Calculations on tetragonal SrTiO3 with derived from HSE06, and from the study of doping limits (r2SCAN, against HSE06's band edges) yield a doping-limit window width of 3.52 eV.
Calculations on RbSnTe3 [P-1] with r2SCAN+rVV10 yield a crystal density of 4.87 g/cm³, an E_compound − E_competing phases of 37 meV/atom and a cohesive energy of 2.91 eV atom⁻¹.
With r²SCAN, we obtain for ZnSc4N3 [P6_3/mmc] a maximum local magnetic moment of 0.04 μB, a magnetization of 0.03 T and an abs((N_↑ − N_↓)/(N_↑ + N_↓)) at EF of 42 %.
Calculations on CaNi2As2 [I4/mmm] with RPA on RPBE's orbitals, for r2SCAN+rVV10's lowest face yield a RPA surface energy of 0.84 J/m2.